First-principles data

According to HSE06 on r2SCAN geometries, an O atom (bonded to 2 In, 1 Ga and 1 Zn; 3.63 Å from the defect) at interstitial H (charge -1; as H on metal; nearest metals In at 1.8 Å, In at 2.8 Å, Ga at 3.0 Å, Zn at 3.2 Å and In at 3.3 Å) in amorphous InGaZnO4 of low density (5.24 g/cm³) (remark: such values missed their lab check; a learned potential made the glass; usually not the lowest form at this charge; includes a lasting rearrangement of the glass) has a C_Q (e²qQ/h) of ¹⁷O of -1.83 MHz.